{"formula": "ScSi4B18C", "sg": "C2/m", "xc": "r²SCAN", "elastic tensor component C44 [GPa]": 179, "elastic tensor component C55 [GPa]": 180, "elastic tensor component C66 [GPa]": 119, "elastic tensor component C15 [GPa]": -3.9, "elastic tensor component C25 [GPa]": -0.7, "elastic tensor component C35 [GPa]": 32.8}
{"formula": "HfPd9Zn2", "sg": "P4/mmm", "xc": "r²SCAN", "ħω_p (intraband, unscreened) [eV]": 4.38, "minimum Drude plasma frequency over polarization directions [eV]": 3.35, "solar absorptance αs (opaque) [%]": 39, "T_lum (film thickness 10 nm) [%]": 13, "spectral width of the hyperbolic regime [eV]": 0.00, "mean ε2 over 800–2500 nm (interband only, no Drude term)": 33}